First-principles data

Task: estimate the G0W0@ωB97X-D3(BJ)//ωB97X-D3(BJ) result for gaseous SiMeF3 (name: trifluoro(methyl)silane).
Answer: binding energy of occupied level 7 (counted from the highest, with levels of like energy grouped) 18.3 eV

Q: What does B3LYP-D4/C-PCM give for the first transition state in the aqueous oxidation of the Si-C bond of Si(OSiH3)2(OH)-CH3 (a cluster model of a low-k organosilicate) by H2O2 with F⁻ (3 further explicit waters, etchant at 1 mol/L, its parts already together, multistep oxidation; at this point: Si-O forms and H transfer)?
A: The Si-C distance (bond to the leaving group) is 1.863 Å, the magnitude of the imaginary frequency is 85 cm-1, the Si-O distance (forming bond) is 2.051 Å and the angle between the forming bond and the bond to the leaving group is 90 degrees.

Q: What does PBE0-D3(BJ)/SMD//B3LYP-D4 give for the reaction HF + GeF$_2$(OH)(GeH$_3$) → GeH$_4$ + GeF$_3$(OH) in aqueous solution (undissociated species, c = 1 mol/L, pure H2O as implicit solvent only) (remark: checked against only a few measurements; the continuum hydrates HF too weakly)?
A: The Gibbs energy of reaction at 25 °C is 18.7 kJ/mol.

Q: What does PBEsol give for polar o-Hf$_{0.75}$Zr$_{0.25}$O$_2$ with 6.25% of the cations replaced by Sr and 3.12% of the O sites left vacant as compensation (unstressed, one Hf$_{23}$Zr$_7$Sr$_2$O$_{62}$ SQS, uniform polarization inversion, polar → tetragonal → reversed polar) (remark: the same calculation in r2SCAN+rVV10 missed its lab check; the tetragonal structure is distorted; real films switch at far lower fields)?
A: The intrinsic coercive field from the path's steepest slope (forward) is 13.5 MV/cm and the intrinsic coercive field from the path's steepest slope (backward) is 8.3 MV/cm.

Task: estimate the r2SCAN with HSE06 band edges result for Si incorporated on the La sublattice in rhombohedral LaAlO$_3$ (remark: such peaks were too low in GaN; this method missed its lab check on levels).
Answer: emission peak if radiative (hole capture at charge -1) 1.92 eV

Q: What does LAK ΔSCF on r2SCAN geometries give for a Zn atom (with a share of the trapped electrons; neighbours O at 1.99, 2.02 and 2.02 Å; nearest metal Ga at 2.62 Å; 1.97 Å from the defect) at an O vacancy with one H 2.2 Å away (charge -1; as H on metal; the missing O was bonded to 1 Ga and 3 Zn; the metals nearest to the vacant site are Ga at 1.5 Å, Zn at 1.7 Å, Zn at 1.8 Å, Zn at 2.0 Å and Ga at 3.3 Å) in amorphous GaZnO_x (Ga/Zn = 1/1) (remark: not checked against measurements; a learned potential made the glass; metals trap two of the electrons; without the cell's charged background, about 0.2 eV higher per unit of positive charge)?
A: The core-level Zn 2p binding-energy shift (relative to its element's mean in the defect-free film) is 0.34 eV.

Task: estimate the r2SCAN+rVV10 result for the band of the twist of CH2 bonded to C and Mo (mixed with the rock of CH3 bonded to C; one mode per cell) at the reacting site after the step O-MoCl4* + BEt3 → O-MoEtCl3* + BEt2Cl (earlier: MoCl5 binds at O-H and loses Cl as HCl) on α-cristobalite SiO2(101) with 4.9 single silanols per nm² (1.6 nm² cell) (remark: not checked against measurements; the product may have lower forms).
Answer: infrared intensity (per cell, field normal to the surface) 1.4 km/mol

Q: What does RPBE on rescaled rev-vdW-DF2 geometries give for Pd substituting for one Mo atom at a depth of 3.0 Å in Mo(100) (remark: the same calculation in rev-vdW-DF2 missed its lab check on pure metals)?
A: The substitution energy (Pd taken from solid Pd, Mo returned to solid Mo) is 0.95 eV and the segregation energy (from the like site 4.6 Å deep, negative if this site is favored) is 0.11 eV.

Q: What does r2SCAN+rVV10 give for the reaction Al(CH3)3(g) + H* → Al(CH3)2* + CH4(g) (exchange with a surface group; the two bonds swap partners) at a surface Si atom on H/3C-SiC(001)-2×1 (surface supercell of 1.52 nm²) (remark: not checked against measurements)?
A: The activation barrier (from the adsorbed state) is 1.28 eV, the transition-state energy (relative to the separated reactants) is 0.80 eV, the reverse barrier (from the adsorbed products) is 1.53 eV and the overall barrier (largest rise from any state to a later one, desorption included) is 1.28 eV.

Q: What does RPBE on rescaled rev-vdW-DF2 geometries give for the Al-terminated NiAl(100) surface with one Al atom at 2.9 Å depth replaced by As (remark: the same calculation in rev-vdW-DF2 missed its lab check on pure metals; the clean slab may be magnetic)?
A: The substitution energy (As taken from gaseous AsH3 minus 3/2 H2, Al returned to solid Al) is 1.35 eV.

Q: What does LAK + Landauer transport give for Ni at the symmetric (10$\bar{1}$3)[1$\bar{2}$10] tilt GB in Ru (hcp) (sitting substitutionally on Ru positions, solute excess counted as 2.25 solute atoms per nm²) (remark: the same calculation in r2SCAN missed its lab check on pure metals' clean boundaries; may not be converged)?
A: The specific resistance added to the clean boundary's is 0.047 fΩ m², the specific resistance is 0.365 fΩ m², the mean electron reflection probability is 39.2 % and the Landauer conductance per area is 1.073 ×10¹⁵ S/m².

Q: What does spin-polarized r2SCAN+rVV10 on geometries relaxed without spin give for a shorted capacitor of wurtzite Al0.67Sc0.33N (0001) between Pt(111) electrodes (8 cation planes thick, ordered alloy with zigzag chains of the rarer cation, fcc Pt strained to fit the film, single domain, with 1/3 O added for each outermost cation at its top interface, polarized away from the top interface) (remark: not checked against measurements; an interface reacted; includes any change in the interface's reconstruction)?
A: The energy change from the stoichiometric interface (relative to O2 at 0 K, uncorrected) is -2.97 eV per O added.

Q: What does DD-RSH-CAM give for a K interstitial in 3R-MoS$_2$ [No. 160] (remark: a lower state may be missing; a less sure level; may be too deep; this method missed its lab check)?
A: The transition level above valence band (+1/0) is 1.22 eV and the transition level below conduction band (+1/0) is 0.10 eV.

Q: What does optB86b-vdW on r2SCAN geometries give for vacancy-mediated Cr diffusion in HfC [No. 225] (replacing hafnium, with a hafnium-site vacancy as its partner) (remark: the same calculation in r2SCAN missed its lab check; a lower path may be missing)?
A: The activation energy of diffusion at a fixed vacancy concentration is 3.75 eV.

Task: estimate the HISS result for Zn_Al defect near the interface between amorphous Al$_2$O$_3$ and the amorphous In$_3$GaZn$_2$O$_8$ beneath it (1.2 Å from interface 2 in a-Al$_2$O$_3$, coordinated by 4 O) (remark: one site in one model; involves a charge at which the stack's own anions bond to each other; the same calculation in HSE06 missed its lab check).
Answer: transition level above valence band of amorphous In3GaZn2O8 (+1/-1) 1.29 eV

Task: estimate the harmonic transition-state theory on r2SCAN+rVV10//rev-vdW-DF2 result for H loss from SiH$_2$Cl$_2$* to give SiHCl$_2$* and H* on the Si-terminated (112) facet of tetragonal-phase WSi$_2$ already carrying 14.5 O adatoms per nm² (A = 1.24 nm²) (remark: the same calculation in rev-vdW-DF2 missed its lab check on clean surfaces' barriers; the surface itself rearranges; the layer rearranges into a higher form than its reference, and a lower one may exist; an adsorbed state may be short-lived; the layer rearranges into a lower form than its reference; the layer has a lower arrangement that the search missed; the barrier may be too high, as the path starts above the reactants' lowest state; may include a further rebuilding of the surface).
Answer: log10 of the backward rate constant in s⁻¹ (300 °C, per site at unit coverages) -6.2

Task: estimate the HSE06//r2SCAN+rVV10 result for initially clean Ge(100)-p(2×2) with buckled dimers after adsorption of 12.5 S atoms per nm² (cell area 1.28 nm²) (remark: a rebuilt layer, which a real surface needn't reach; r2SCAN+rVV10 missed its lab check on level shifts).
Answer: shift of the vacuum level from the unmodified surface (against the potential deep in the slab) 1.23 eV

Q: What does HSE06 give for Li incorporated on the Ga sublattice in zinc-blende GaSb [No. 216] (remark: a further charge may be stable)?
A: The highest stable charge is 0.00 e and the lowest stable charge is -2 e.

Q: What does PBEsol on HSE06 geometries give for a defect pair of Mn incorporated on the Ga sublattice and Cd incorporated on the Ga sublattice in wurtzite GaN [No. 186] (charge +1, spin 1, about Cs symmetry, nucleus: Mn with 4 N at 1.74 to 1.83 Å, part of the defect and with the most spin) (remark: transition-metal guests' couplings missed their lab check; the orbital term is left out, and may be large)?
A: The isotropic ⁵⁵Mn hyperfine coupling a is -82.3 MHz and the axial ⁵⁵Mn hyperfine coupling b (A∥ = a + 2b) is -13.4 MHz.

Task: estimate the r2SCAN result for a Ga atom (bonded to 4 O and 1 H; to 4 O without the defect; 1.76 Å from the defect) at interstitial H (charge -1; as H on metal; nearest metals Ga at 1.7 Å, Ga at 1.8 Å, Ga at 2.6 Å, Zn at 2.7 Å and In at 3.1 Å) in amorphous In-Ga-Zn oxide (In:Ga:Zn = 1:4:1) (remark: such values missed their lab check; a learned potential made the glass; usually not the lowest form at this charge; the sign means little, as η is near 1).
Answer: quadrupole coupling C_Q of ⁷¹Ga -11.5 MHz and field-gradient asymmetry η 0.95

Q: What does LAK on r2SCAN geometries give for a Zn atom (neighbours O at 1.90, 1.96 and 1.98 Å; nearest metal Zn at 2.69 Å; 1.9 Å from the defect) at an O vacancy holding one H (charge 0; as H on metal; the missing O was bonded to 1 Ga and 3 Zn; nearest metals Zn at 1.5 Å, Zn at 1.9 Å, Zn at 2.3 Å, Ga at 2.5 Å and In at 3.6 Å) in amorphous In-Ga-Zn oxide (In:Ga:Zn = 1:3:6) (remark: not checked against measurements; a learned potential made the glass; it may ionize in a larger cell; the isotropic part lacks core polarization; this form is never the stable one in HSE06)?
A: The isotropic ⁶⁷Zn hyperfine coupling is 235 MHz, the principal ⁶⁷Zn hyperfine value (smallest in size) is 221 MHz, the principal ⁶⁷Zn hyperfine value (middle in size) is 225 MHz and the principal ⁶⁷Zn hyperfine value (largest in size) is 260 MHz.

Task: estimate the r2SCAN result for an O atom (bonded to 2 In and 1 Ga; to 2 In, 1 Ga and 1 Zn without the defect; 2.80 Å from the defect) at interstitial H (charge -1; as a hydroxyl; nearest metals Zn at 2.5 Å, Ga at 2.7 Å, Zn at 2.7 Å, In at 2.9 Å and In at 2.9 Å) in amorphous In-Ga-Zn oxide (In:Ga:Zn = 2:1:3) (remark: such values missed their lab check; a learned potential made the glass; it may ionize in a larger cell; metals trap two of the electrons, and in HSE06 such forms are almost never as stable as charge +1; includes a lasting rearrangement of the glass).
Answer: quadrupole coupling C_Q of ¹⁷O 5.03 MHz and field-gradient asymmetry η 0.06

Task: estimate the PBEsol ΔSCF on HSE06 geometries result for an In atom (bonded to 4 O at 2.10 to 2.12 Å and 1 N at 2.13 Å; bonded to the added N; 0.1 Å into the amorphous InGaZnO4 from the interface) at an O vacancy with added N (charge -1; 1.7 Å into the amorphous SiO2 from the interface) in a stack of amorphous InGaZnO$_4$ with an amorphous SiO$_2$ overlayer (model #2) (remark: atoms' shifts narrowly missed their lab check; one small model of the interface).
Answer: core-level In 3d binding-energy shift (relative to the mean line inside the amorphous InGaZnO4 without the defect) -0.17 eV, initial-state part of the In 3d shift (relative to the mean line inside the amorphous InGaZnO4 without the defect) -0.37 eV and final-state (screening) part of the In 3d shift (relative to the mean line inside the amorphous InGaZnO4 without the defect) 0.20 eV

Q: What does transition-state theory on RPBE with PBEsol's prefactor give for a single Zn adatom at an A step (with a square microfacet) of Hf(0001) (remark: the same calculation in r2SCAN+rVV10 missed its lab check on barriers; the slab's magnetism may be an artefact)?
A: The rate per path of hopping along the step's foot (25 °C) is 3.2e+06 s⁻¹, the rate per path of hopping along the step's foot (100 °C) is 5.2e+07 s⁻¹, the rate per path of hopping along the step's foot (250 °C) is 1.3e+09 s⁻¹ and the rate per path of hopping along the step's foot (400 °C) is 7.4e+09 s⁻¹.